Computed values

the reaction CH3C(C)O* → CH2C(C)O* + H* on Mo(110) was studied in RPBE//rev-vdW-DF2, where its activation barrier from the adsorbed reactant equals 0.74 eV.
the elementary step *Si(CH₃)₃(OC(CF₃)(CHC(CF₃)(O))) → *Si(CH₃)₂(OC(CF₃)(CHC(CF₃)(O))) + *CH₃ over Ru(0001) was studied in rev-vdW-DF2 (remark: this method missed its lab check), where its activation barrier from the adsorbed reactant equals 0.83 eV and its energy of the transition state relative to the gas-phase reactant equals -1.96 eV.